Calculated properties

HfPb2GeO8 in Cmm2, on the lattice of HfSn2GeO8
functional: evGW0@r²SCAN
calculated band gap: 2.21 eV